DFT results

rev-vdW-DF2 gives Ag2ZrCl6 in No. 148 a min. optical phonon freq. at Γ (imag. as negative) of 23.73 cm⁻¹.
HSE06 hybrid DFT gives ZrPt5Ag2 in No. 139 a min. optical phonon freq. at Γ (imag. as negative) of 81.47 cm⁻¹.
PET-OMAD-S+D3(BJ) (machine-learned potential) gives BeO in P42/mnm a min. optical phonon freq. at Γ (imag. as negative) of 151.6 cm⁻¹.
PET-OMat-S (machine-learned potential) gives MnTaMoIr in No. 216 a min. optical phonon freq. at Γ (imag. as negative) of 152.3 cm⁻¹.
PET-OMat-S (machine-learned potential) predicts that Ir5Ni2Si2Ge2 in P3m1 has a min. optical phonon freq. at Γ (imag. as negative) of 21.79 cm⁻¹.
PET-OMat-S (machine-learned potential) gives ordered Ta0.5Nb0.5As in No. 44 (+1.2% biaxial strain parallel to (001)) a min. optical phonon freq. at Γ (imag. as negative) of 129.5 cm⁻¹.
DFT (PBEsol) gives In2B2P3As in No. 156 (remark: doubtful: it relaxed to a cell whose proportions differ from the given one's by over 8%) a min. optical phonon freq. at Γ (imag. as negative) of -33.23 cm⁻¹.
DFT (PBEsol) predicts that an ultrathin sheet of cesium monoxide has a min. optical phonon freq. at Γ (imag. as negative) of 50.21 cm⁻¹.
Stillinger-Weber (force field) gives ordered Zn0.75Hg0.25S0.75Se0.25 in No. 38 a min. optical phonon freq. at Γ (imag. as negative) of 66.19 cm⁻¹.
PET-OMat-S (machine-learned potential) gives Cd2Mg4S5Se in No. 156 a min. optical phonon freq. at Γ (imag. as negative) of 30.69 cm⁻¹.
PET-OMAD-S (machine-learned potential) predicts that Y3Sc3Al2N8 in No. 160 has a min. optical phonon freq. at Γ (imag. as negative) of 65.58 cm⁻¹.
PET-MAD-S 1.6 (machine-learned potential) gives SrPd2Pb2 in No. 129 a min. optical phonon freq. at Γ (imag. as negative) of -35.15 cm⁻¹.
PET-OMat-S (machine-learned potential) predicts that Al5NAs2Bi2 in No. 160 has a min. optical phonon freq. at Γ (imag. as negative) of -98.53 cm⁻¹.
MACE-MPA-0 (machine-learned potential) predicts that TaVO4 in No. 26 has a min. optical phonon freq. at Γ (imag. as negative) of 44.52 cm⁻¹.
MACE-MPA-0 (machine-learned potential) gives ordered ZrV3Si0.5Ge1.5 in No. 5 a min. optical phonon freq. at Γ (imag. as negative) of 98.16 cm⁻¹.
Stillinger-Weber (force field) predicts that ordered Hg0.4Zn0.6S0.2Te0.8 in No. 160 has a min. optical phonon freq. at Γ (imag. as negative) of 26.44 cm⁻¹.